At the HISS level, interstitial hydrogen near the interface of SiO$_2$ with Si$_{0.5}$Ge$_{0.5}$(001) pseudomorphically strained to Si (in Si$_{0.5}$Ge$_{0.5}$, 4.0 Å from interface 2, bonds to 2 Si in charge state +1, to 1 Si in charge state -1) (remark: one site in one model; its depth differs with its charge; the same calculation in HSE06 missed its lab check) shows a transition level above valence band of Si0.5Ge0.5 (+1/-1) of 0.60 eV.